DFT results

| compound | space group | theory | V/N [Å3/atom] |
|---|---|---|---|
| Au3NbSeS2Te | Cm | PET-OMat-S+D3(BJ) (machine-learned potential) | 26 |